{"compound": "PdBiAs", "space_group": "P2₁3", "method": "PET-MAD-S 1.6 (machine-learned potential)", "bulk modulus B0 [GPa]": 90}